When Rb$_{2}$Sc$_{2}$F$_{4}$Br$_{3}$Cl (space group I4mm, No. 107) (biaxially strained by -4.5% in the (001) plane) is calculated with DFT-LDA, the strain energy E$_{s}$ is 49.42 meV per atom and the average of the two in-plane principal stresses (tension taken as positive) is -8.154 GPa.
We ran DFT-LDA on GeSc2Se4 (space group R3m) and found that its volume is 22.4 Å3/atom.